DFT results

Sc$_5$YN$_6$ (space group C2/m, no. 12) / vdW-DF (remark: doubtful: it includes the strain energy of another functional's geometry) / formation energy from the elements -2.15 eV/atom